compound; symmetry; method; result
W2MoS5Se; Cm; r²SCAN+D3(BJ); hole mass (harmonic mean over directions) 0.706 m_e
Bi3Tl3Se2STe3; Cm; HSE06; volume 32.3 Å³/atom